Simulation summary

Formula  Theory  Remark  Log10 of the forward rate constant in s⁻¹ (200 °C)  Log10 of the forward rate constant in s⁻¹ (300 °C)  Log10 of the forward rate constant in s⁻¹ (400 °C)
cleavage of SiH3SiH2* into SiH3* and SiH2* on MnP-type RhSi(011) terminated by Si (axis convention b < a < c)  harmonic transition-state theory on r²SCAN+rVV10//rev-vdW-DF2  the same calculation in rev-vdW-DF2 missed its lab check on barriers; an adsorbate has partly split; the saddle has no imaginary mode on a rigid slab; the saddle is mainly another motion than the bond's breaking  7.5  8.4  9.1